At the RPBE + transition-state theory with a kT/h prefactor level, O vacancy near the amorphous HfO2/amorphous SiO2 interface (2.7 Å into the amorphous HfO2 from interface 1, total charge 0, reaction: the O vacancy + H2 → 2 H on its cations) (remark: one path at one site in one model; not checked against measurements) shows a log10 of the zero-point-corrected reverse rate per second (at 125 °C) of -17.2 and a log10 of the zero-point-corrected reverse rate per second (at 400 °C) of -4.7.

At the r²SCAN+rVV10 + transition-state theory with a kT/h prefactor level, intact Zn–O bond near the amorphous HfO2/amorphous InGaZn4O7 interface (0.2 Å into the amorphous HfO2 from interface 1, total charge 0, reaction: Zn-O + H2 → Zn-H + H-O) (remark: one path at one site in one model; an end point may not be fully relaxed; not checked against measurements) shows a log10 of the zero-point-corrected reverse rate per second (at 125 °C) of 1.5 and a log10 of the zero-point-corrected reverse rate per second (at 400 °C) of 6.4.

At the r²SCAN+rVV10 + transition-state theory with a kT/h prefactor level, an unsaturated Ga bond with As_2O back-bonds near the interface of Al2O3 on cation-terminated In0.5Ga0.5As(001) (0.5 Å into the In0.5Ga0.5As from interface 2, the lower cation-terminated (001) face of In0.5Ga0.5As against Al2O3, total charge 0, reaction: Ga• + HCl → Ga-Cl + H) (remark: one path at one site in one model; the dangling bond's spin starts on another atom; the released atom ends up bonded, not free; the products have a lower arrangement; not checked against measurements) shows a log10 of the zero-point-corrected reverse rate per second (at 125 °C) of -0.1 and a log10 of the zero-point-corrected reverse rate per second (at 400 °C) of 5.4.

According to r²SCAN+rVV10 + transition-state theory with a kT/h prefactor, an O vacancy near the interface of SiO2 on Si0.75Ge0.25(001) strained to Si (2.0 Å into the amorphous SiO2 from interface 1, total charge 0, reaction: Si-Si + H2 → Si-H + H-Si) (remark: one path at one site in one model; may include a change elsewhere in the stack; not checked against measurements) has a log10 of the zero-point-corrected reverse rate per second (at 125 °C) of -15.1 and a log10 of the zero-point-corrected reverse rate per second (at 400 °C) of -3.4.